According to drift-diffusion with HSE06 capture coefficients and radiative matrix elements, and fixed Auger coefficients, Be–S in 10 nm of Ga21In15N36 has a η_IQE(J = 1000 A/cm²) of 47.9 %.